Calculated properties

PET-MAD-S 1.6 (machine-learned potential) gives Pb2ZnS2Se (space group Cm) (remark: without LO-TO splitting) a highest zone-center phonon of 297 cm⁻¹.